Computed values

compound	symmetry	system	experimental value	method	remark	surface formation energy [J/m²]
(110)-oriented zinc-blende GaP surface	-	3.9 Å film	surface energy 1.9 J/m² (zinc-blende, (110) face)	MACE-MPA-0 (machine-learned potential)	-	0.67
(100)-oriented double perovskite Sr₂MgWO₆ surface	I4/m	5.6 Å film	-	r²SCAN	doubtful: it includes the strain energy of another functional's geometry	1.21
(001)-oriented CuAl₄ surface	C2/m	17.8 Å film	-	PBE	-	0.95
(010)-oriented Ti₃CoPd₂Ge₃ surface	Amm2	5.7 Å film	-	PET-OMat-S (machine-learned potential)	-	1.79
CuAl3	C2/m	(010) surface, 4.2 Å film	-	PBE	doubtful: it includes the strain energy of another functional's geometry	1.07
(100)-oriented NiCo₂Si₆ surface	Immm	7.5 Å film	-	PET-MAD-S 1.6 (machine-learned potential)	-	1.75
(010)-oriented ZrTiSi₂ surface	Pmc2₁	15.5 Å film	-	PBE	-	2.28
(112̄0)-oriented Hg₂Mg₃S₄Se surface	R3m	6.2 Å film	-	PET-OMat-S (machine-learned potential)	-	0.37
(111)-oriented PdPt₃ surface	Pm3̄m	9.1 Å film	-	PBEsol	doubtful: it includes the strain energy of another functional's geometry	1.97
(112̄0)-oriented delta-WN surface	-	10.0 Å film	-	PBEsol	doubtful: it includes the strain energy of another functional's geometry	2.06
(010)-oriented Ta₂AsP surface	Imm2	5.1 Å film	-	SevenNet-0 (machine-learned potential)	-	1.88
K2Sn2AsSb	P3m1	(11-20) surface, 4.3 Å film	-	MACE-MPA-0+D3(BJ) (machine-learned potential)	-	0.51
(110)-oriented δ′-Ti₂N surface	I4₁/amd	10.2 Å film	-	r²SCAN	-	2.95
TaNb3AsP3	Cm	(010) surface, 6.7 Å film	-	PBEsol	-	2.81
(010)-oriented In₂AuSb₃ surface	Imm2	20.9 Å film	-	PBEsol	-	0.45
InGaAs2	P3m1	(11-20) surface, 6.2 Å film	-	LDA	doubtful: it includes the strain energy of another functional's geometry	0.64
(110)-oriented VMnN surface	I4₁md	7.0 Å film	-	PBE	-	2.18
(100)-oriented RuGa₃ surface	P4₂/mnm	9.6 Å film	-	LDA	-	2.21
(0001)-oriented BaPb₃ surface	R3̄m	5.7 Å film	-	r²SCAN	doubtful: it includes the strain energy of another functional's geometry	0.32
LaCu2InO4	C2/m	(010) surface, 7.3 Å film	-	PBE	-	0.54
MgCdSTe	R3m	(11-20) surface, 4.3 Å film	-	PBEsol	-	0.29
chalcopyrite CuAlS2	I-42d	(110) surface, 7.5 Å film	-	PBE+D3	doubtful: it includes the strain energy of another functional's geometry	0.78
(100)-oriented ReGe₂ surface	C2/m	12.0 Å film	-	r²SCAN	-	1.70
(001)-oriented CdAs surface	Pbca	8.2 Å film	-	r²SCAN	doubtful: it includes the strain energy of another functional's geometry	0.44